Calculated properties

## substrate-free ZrO2 film 8 cation layers thick, cut parallel to the (110) plane of the monoclinic P21/c crystal, with 1 × (3 O replaced by 2 N) on each face per 39 Å² cell
PBEsol on r2SCAN+rVV10 geometries results
remark: not checked against measurements
surface energy (mean of both faces, relative to the crystal and free NH3 and H2O at 0 K): 3.22 J/m²
energy relative to the bulk monoclinic (P21/c) phase and free NH3 and H2O at 0 K: 968.0 meV per cation
energy change from the bare film (per 3 O replaced by 2 N, taking up NH3 and giving off H2O, negative if favorable): 4.443 eV
magnitude of the difference between its faces' vacuum levels: 0.01 eV

## a free-standing (101) film of 8 cation layers cut from polar orthorhombic (Pca21) HfO2, polar axis c, with 1 × (O replaced by N on the positive face and O replaced by F on the negative face) per 36 Å² cell
PBEsol on r2SCAN+rVV10 geometries results
remark: not checked against measurements
surface energy (mean of both faces, relative to the crystal and free HF and NH3 and H2O at 0 K): 1.85 J/m²
energy relative to the bulk monoclinic (P21/c) phase and free HF and NH3 and H2O at 0 K: 585.8 meV per cation
energy of the crystal that it was cut from relative to the bulk monoclinic (P21/c) phase: 60.0 meV per cation
energy change from the bare film (per pair of charges put on the faces, taking up HF and NH3 and giving off H2O, negative if favorable): -0.537 eV
vacuum level at the polarization's positive face minus that at its negative face: -0.71 eV